First-principles data

According to evGW0@r²SCAN, Cd3HgTe4 (Fmm2) has a computed smallest direct gap of 1.100 eV. Experimentally, Cd0.75Hg0.25Te (alloy, F-43m) has an optical gap of 1.15 eV (film, electrodeposited as x = 0.72, annealed at 300 C with Hg loss, optical absorption).

At the DSH level, C2N2O (Cmce, No. 64) shows a computed smallest direct gap of 9.714 eV.

At the DD-RSH-CAM level, antiperovskite HLi3Se (-0.5% (111) biaxial strain) shows a computed smallest direct gap of 5.644 eV.

At the vdW-DF3-opt2 level, C5H6N2O5 (P-1, No. 2) (under 6 GPa) shows a computed smallest direct gap of 2.516 eV.

At the PBE0-1/3 level, AgH5Mg2 (Cmcm, No. 63) shows a computed smallest direct gap of 3.404 eV.

At the hybrid DFT (HSE06) level, Pb2Hg3ZnS6 (P3m1) shows a computed smallest direct gap of 1.374 eV and an orientationally averaged effective hole mass (harmonic average) of 0.398 m_0.

According to hybrid DFT (HSE06), Cd2S3Se3Zn4 (P1, No. 1) has a computed smallest direct gap of 2.341 eV.

According to HSE06+D3, ordered Al0.5Ga0.5S (Cm, No. 8) has a computed smallest direct gap of 2.915 eV and an orientationally averaged effective hole mass (harmonic average) of 0.651 m_0.

At the M06-HF level, monoclinic BiO3Sr (+3% (010) biaxial strain, out-of-plane dimension fixed) shows a computed smallest direct gap of 7.567 eV and a median optical excitation energy of 12.47 eV.

According to hybrid DFT (HSE06), In2N7Sc2Y3 (I4/mmm, No. 139) has a computed smallest direct gap of 1.359 eV.

According to DFT (r2SCAN), ordered AlAs0.8Sb0.2 (I-4, No. 82) (+0.75% uniaxial deformation along [001]) has a computed smallest direct gap of 2.047 eV.

According to GW (G0W0 from HSE06), Cd3O6Y2 (R3m, No. 160) has a computed smallest direct gap of 2.560 eV.